Formula; Space group; Case; Functional; Remark; Result
reaction Al(hfac)(CH3)* → Al(CH3)* + hfac* on Rh(211); -; hfac: hexafluoroacetylacetonate; r2SCAN+rVV10//rev-vdW-DF2; "the same calculation in rev-vdW-DF2 missed its lab check; the slab's lower magnetic state isn't used"; intrinsic activation energy of the surface step, from the adsorbed reactant 1.44 eV
gas-phase reaction ZnCl2 + H2O → ZnCl(OH) + HCl; -; -; PBE0-D3(BJ)//ωB97M-V; "not checked against measurements; the saddle lies below the separated products; the barrier from the reactants' complex may be much higher"; single-step enthalpy of the transition state relative to separated reactants at 298 K 51.8 kJ/mol
amorphous In-Ga-Zn oxide (In:Ga:Zn = 2:1:1); -; "O atom (bonded to 2 In, 1 Ga and 1 Zn; to 2 In and 1 Ga without the defect; 3.25 Å from the defect) at interstitial H (charge -1; as a hydroxyl; nearest metals In at 2.5 Å, Zn at 2.6 Å, Ga at 2.6 Å, In at 2.6 Å and In at 3.0 Å)"; HSE06 on r2SCAN geometries; "such values missed their lab check; a learned potential made the glass; it may ionize in a larger cell; metals trap two of the electrons, and in HSE06 such forms are almost never as stable as charge +1; includes a lasting rearrangement of the glass"; ¹⁷O NMR quadrupolar coupling parameter C_Q -1.79 MHz
the gas-phase dissociative electron attachment e⁻ + RuBr2 → RuBr⁻ + Br; -; -; r2SCAN-D4//ωB97X-D3(BJ); not checked against measurements; thermodynamic energy threshold E_thr at 0 K 2.09 eV
WS₂-on-WS₂-on-MoS₂ trilayer whose layers occupy AbA, CaC and AbA sites; -; stacking listed bottom to top, anions in uppercase, layers strained to a common in-plane lattice constant; DFT (LDA); not checked against measurements; "Ev vs. top-surface vacuum level -5.412 eV; vacuum-aligned CBM (top-side vacuum reference) -4.364 eV"
wurtzite AlN; P63mc; Na on Al's site; r2SCAN with HSE06 band edges + a polaron self-interaction correction; such peaks were too low in GaN; photoluminescence peak energy for radiative recombination of a conduction-band electron with the defect in charge state -1 2.63 eV
tetragonal (P42/nmc) Hf0.5Zr0.5O2 with Ba on 3.12% of the cation sites and compensating vacancies on 1.56% of the O sites; -; clamped to the polar phase's (001) plane at -3% biaxial strain, in its own lowest orientation, one quasi-random Zr16Hf15BaO63 cell; r2SCAN+rVV10; the tetragonal cell is distorted, and is tetragonal only on average; "Born effective charge Z* of Ba (average) 2.81 e; Born effective charge Z* of Hf (average) 5.26 e; Born effective charge Z* of Zr (average) 5.35 e; Born effective charge Z* of O (average) -2.66 e"
wurtzite AlN with 25% Mg and 12.5% V on the cation sublattice; -; no applied stress, one SQS realization with cell contents Al₃₀Mg₁₂V₆N₄₈; DFT-PBEsol; not checked against measurements; "a lattice parameter 3.188 Å; c lattice parameter 5.025 Å"
amorphous In-Ga-Zn oxide (In:Ga:Zn = 2:1:2); -; "O atom (bonded to 1 Ga and 3 Zn; 3.09 Å from the defect) at an O vacancy holding one H (charge -1; as H on metal; the missing O was bonded to 2 In and 2 Zn; nearest metals Zn at 2.0 Å, In at 2.1 Å, In at 2.3 Å, Zn at 2.4 Å and Ga at 2.7 Å)"; LAK on r2SCAN geometries; "such values missed their lab check; a learned potential made the glass; it may ionize in a larger cell; metals trap two of the electrons, and in HSE06 such forms are almost never as stable as charge +1"; ¹⁷O NMR quadrupolar coupling parameter C_Q -1.62 MHz
monoclinic IGZO (InGaZnO₄); P2/m, no. 10; Zn_Ga–N_O pair, Ga and Zn ordered in rows, charge +1, spin 1/2, on the O site with 2 Ga and 2 Zn at a mean 1.99 Å, about Cs symmetry, nucleus: In with 5 O at 2.10 to 2.17 Å, 4.1 Å from the atom with the most spin, mean of 2 alike; PBEsol on HSE06 geometries; this charge is never the stable one; "¹¹⁵In nuclear quadrupole coupling constant 256 MHz; net unpaired spin inside the atomic Voronoi polyhedron 0.001 electrons"
the gas-phase reaction TaH3Cp2 → TaH2Cp2 + H; -; -; ωB97M(2)//PBE0-D3(BJ); not checked against measurements; molar enthalpy of reaction at 298 K 272.0 kJ/mol
orthorhombic TiNiSi; -; crystal structure from r2SCAN, cell edges b, a, c in order of increasing length; LAK + Boltzmann transport with a constant mean free path; not checked against measurements; "transverse ordinary magnetoresistance Δρ/ρ0 (three-axis mean, B × mean free path = 100 T·nm) 3.7 %; transverse ordinary magnetoresistance Δρ/ρ0 (three-axis mean, B × mean free path = 1000 T·nm) 120 %; longitudinal orbital magnetoresistance Δρ/ρ at Bℓ = 100 T nm, averaged over three axes 1.3 %; longitudinal orbital magnetoresistance Δρ/ρ at Bℓ = 1000 T nm, averaged over three axes 17 %"
AuAl2; Fm-3m; interstitial Au; RPBE + defect scattering theory; "not checked against measurements; spin-orbit coupling would change it"; Δρ0/c in the dilute limit 3.76 μΩ cm per at.%
hydroxylated monoclinic HfO2(-111), with 2.3 terminal OH and 2.3 bridging OH per nm²; -; "surface Hf atom (bonded to 6 O, and to S of the adsorbate; 1.8 Å below the adsorbate-free surface's top heavy atom) beside intact adsorbed BuSH, coverage 0.76 per nm²"; r2SCAN+rVV10; -; "distance from Hf to its nearest bonded O neighbour 2.04 Å; max. Hf-O bond distance 2.25 Å; bond length between surface Hf and adsorbate S 2.85 Å"
C₂H₂_ad → 2 CH_ad on N/Ti-terminated TiN(100); -; -; rev-vdW-DF2; not checked against measurements; energy change of the surface reaction, each species adsorbed on its own 1.01 eV
β-ZrF₄(100) with one additional formula unit of ZrF₄; -; reaction Zr* + 4 F* + 3 Hhfac(g) → ZrF(hfac)3(g) + 3 HF(g) at the added Zr atom (originally bonded to 6 F), periodic surface cell, 1.54 nm² in area; RPBE//r2SCAN+rVV10; r2SCAN+rVV10 missed its lab check on which materials etch; overall ΔE per removed atom 0.68 eV